Compound & Symmetry & Functional & Excess enthalpy over a mechanical mixture of P$\bar{6}$2m Ca$_3$As$_2$P and P$\bar{6}$2m Sr$_3$As$_2$P [meV atom⁻¹] \\
\hline
Sr$_5$CaAs$_4$P$_2$ & Amm2, orthorhombic & hybrid DFT (HSE06) & 5.009 \\